Simulation summary

r2SCAN+U predicts that AgF3Mn [Pnma, no. 62] has a formation enthalpy of -2.25 eV atom⁻¹.
r²SCAN predicts that Be2Mn [P63/mmc, no. 194] has a formation enthalpy of -0.24 eV atom⁻¹.
r2SCAN+rVV10 predicts that F2HOP [Pnma, no. 62] has a formation enthalpy of -2.00 eV atom⁻¹.
r²SCAN predicts that GeMnRhRu [P4/nmm, no. 129] has a formation enthalpy of -0.46 eV atom⁻¹.
r2SCAN+rVV10 gives zirconium dibromide [P63/mmc, no. 194] a formation enthalpy of -1.52 eV atom⁻¹. Experiment gives ZrBr2 (trigonal) a formation enthalpy of -404.6 kJ/mol (298 K).
HSEsol gives MgRb2S2 [Ibam, no. 72] a formation enthalpy of -1.41 eV atom⁻¹.
r2SCAN+rVV10 gives F6FeMo [R-3, no. 148] a formation enthalpy of -2.66 eV atom⁻¹.
r2SCAN+rVV10 gives Cs3AuGe4 [Pmmn] a formation enthalpy of -0.34 eV atom⁻¹.
PBE predicts that lead selenite [R3m, no. 160] has a formation enthalpy of -1.00 eV atom⁻¹. Measurements on PbSeO3 (P21/m) find a formation enthalpy of -127.3 kcal/mol (298 K).
r2SCAN+rVV10 predicts that BiCl6Cs2 [Fm-3m, no. 225] has a formation enthalpy of -1.68 eV atom⁻¹.
r²SCAN predicts that Ge4La3Pt4 [Imm2, no. 44] has a formation enthalpy of -1.03 eV atom⁻¹.
r²SCAN predicts that N4OSn2Zn3 [Cmc21, no. 36] has a formation enthalpy of -0.36 eV atom⁻¹.